## Ag3Cl2Br (#187), on the lattice of Na3Cl2Br
PBE results
lowest optical phonon frequency at Γ (imaginary shown as negative): -52.53 cm^-1